Q: What does optPBE-vdW give for IrCuO3 [#12]?
A: The density of states within about 0.4 eV of the Fermi level is 0.649 states/eV per atom.

Task: estimate the HSE03 result for a neutral H interstitial in TiPd4Au3 [I4/mmm] (32-atom cell).
Answer: density of states within about 0.4 eV of the Fermi level 0.386 states/eV per atom

Q: What does r2SCAN+SOC give for a neutral missing Pd atom (site 4 of 4) in MgHf2Pd9 [#123] (24-atom cell)?
A: The density of states within about 0.4 eV of the Fermi level is 0.410 states/eV per atom.

Task: estimate the PBEsol result for Au replacing Pd in half-Heusler ErPdSb (1 in 8).
Answer: density of states within about 0.4 eV of the Fermi level 1.784 states/eV per atom, spin polarisation near the Fermi level -87.09 %, net spin moment of the cell 21.56 μB and largest spin moment on one atom 2.625 μB

Task: estimate the GFN1-xTB (tight binding) result for a neutral Pt antisite on the S site (site 2 of 8) in PtTiNb2S8 [#156] (36-atom cell).
Answer: density of states within about 0.4 eV of the Fermi level 0.810 states/eV per atom

Task: estimate the HSE06 result for a neutral missing Y atom (site 2 of 2) in Y3RhPd2In2Sn [#8] (27-atom cell).
Answer: density of states within about 0.4 eV of the Fermi level 0.524 states/eV per atom

Q: What does PBEsol give for a neutral missing Zr atom (8-fold site) in Zr5Pb3Te [#193] (36-atom cell)?
A: The density of states within about 0.4 eV of the Fermi level is 0.603 states/eV per atom.

Task: estimate the PBEsol result for La2Y2Al3Ga [#115].
Answer: density of states within about 0.4 eV of the Fermi level 0.468 states/eV per atom and energy of mixing from LaYAl2 and LaYGa2 in the Fm-3m structure 5.423 meV/atom

Q: What does HSE06 give for NiCu2Al [I4/mmm]?
A: The density of states within about 0.4 eV of the Fermi level is 0.313 states/eV per atom, the shear modulus (Hill average) is 46.49 GPa, the Young's modulus (Hill average) is 126.2 GPa, the elastic constant C11 is 175.4 GPa, the elastic constant C12 is 156.5 GPa and the elastic constant C13 is 119.0 GPa.

Q: What does LDA give for trigonal barium silicide?
A: The density of states within about 0.4 eV of the Fermi level is 0.326 states/eV per atom.

Q: What does r2SCAN+D3(BJ) give for Te replacing As (next to 3 Sb) in BiSbAs2 [#160] (1 in 14)?
A: The density of states within about 0.4 eV of the Fermi level is 0.263 states/eV per atom.

Q: What does SG4 give for Ca substituting for Mg (next to 3 Al, 3 Ir, 4 Mg and 1 Pt) in Mg4IrPtAl2 [P-6m2] (1 in 16)?
A: The density of states within about 0.4 eV of the Fermi level is 0.433 states/eV per atom.